We ran r2SCAN on Mo2Sc2Fe2O13 (P312, trigonal) and found that its crystal density is 3.78 g cm⁻³, its energy above the convex hull of competing phases is 89 meV/atom and its cohesive energy E_c is 5.74 eV per atom.
We ran HSE06 on B1 CsI and found that its theoretical band gap is 4.9 eV. Experiment gives CsI (Pm-3m) a band gap of 6.4 eV.
We ran r2SCAN on zincblende MnTe and found that its crystal density is 4.82 g cm⁻³, its energy above the convex hull of competing phases is -150 meV/atom and its cohesive energy E_c is 3.34 eV per atom. In the lab, MnTe (P63/mmc) shows a cohesive energy of 585 kJ/mol (heats of formation). In the lab, MnTe (α, NiAs type, P63/mmc) shows a density of 6.062 g/cm³ (298 K, X-ray unit cell volume).
We ran r2SCAN+rVV10 on MnNiO3 (R3c, rhombohedral) and found that its crystal density is 5.86 g cm⁻³ and its cohesive energy E_c is 5.12 eV per atom.
When Mn3SbO6 (P1, triclinic) is calculated with r2SCAN+rVV10, the crystal density is 5.65 g cm⁻³, the energy above the convex hull of competing phases is 44 meV/atom and the cohesive energy E_c is 4.94 eV per atom.
We ran G0W0@r2SCAN on AlScF6 (Fm-3m, cubic) and found that its theoretical minimum direct gap minus fundamental gap from G0W0, excluding exciton binding is 0.00 eV.
When CaCo2B2 (I4/mmm) is calculated with PBE, the crystal density is 4.74 g cm⁻³, the energy above the convex hull of competing phases is -35 meV/atom, the cohesive energy E_c is 5.28 eV per atom and the N(E_F) is 0.18 per eV per atom.
We ran HSE06 on YbClF (P4/nmm) and found that its theoretical band gap is 3.2 eV.
We ran r2SCAN+U on FeNiKF6 (R-3m, rhombohedral) and found that its site magnetic moment (max.) is 4.04 μ_B, its net magnetization is 0.00 T and its ferromagnetic stabilization energy relative to the lowest competing magnetic order is -106 meV per magnetic atom.
We ran LAK on CaSr2P2 (P-3m1, trigonal) and found that its crystal density is 3.00 g cm⁻³ and its energy above the convex hull of competing phases is 19 meV/atom.
When In4Pd5Tb (R-3m, rhombohedral) is calculated with PBE, the crystal density is 10.19 g cm⁻³, the energy above the convex hull of competing phases is 18 meV/atom and the N(E_F) is 0.38 per eV per atom.
We ran PBE on CrY2H6 (Fm-3m, cubic) and found that its heat of formation is -0.5 eV per atom.
When Ra2ZnWO6 (Fm-3m) is calculated with HSE06, the theoretical smallest valence-to-conduction band separation at the same k-point is 4.54 eV.
When CuLiCs2Cl4 (C2, monoclinic) is calculated with r2SCAN, the net magnetization is 0.0 μ_B/atom.
We ran r2SCAN on SnNdLi2 (Fm-3m, cubic) and found that its heat of formation is -0.5 eV per atom.
When MgSiSe3 (C2/m, monoclinic) is calculated with r2SCAN+rVV10, the average volume per atom is 25 Å3/atom.